| compound | symmetry | theory | magnetisation μ0M [T] | electron spin polarisation at εF [%] |
|---|---|---|---|---|
| monoclinic C3W2Yb2 | C2/m, monoclinic | r2SCAN | 0.082 | -75 |
| monoclinic BaCa4Rh | C2/c, monoclinic | r2SCAN | 0.037 | 3 |